Simulation summary

BiInAu2 (R-3m) | DFT (r2SCAN) | density of states at the Fermi energy: 0.43 per eV per atom
MgHfTi (Cmcm) | DFT (r2SCAN) | density of states at the Fermi energy: 0.66 per eV per atom
SrScB2O6 (R-3) | DFT (r2SCAN) | density of states at the Fermi energy: 0.57 per eV per atom
Ga2La6ON (Fm-3m) | r²SCAN+rVV10 | density of states at the Fermi energy: 0.41 per eV per atom